{"compound": "InAlPSb", "space_group": "P3m1", "method": "PBE", "atomic volume [Å³ per atom]": 27.9}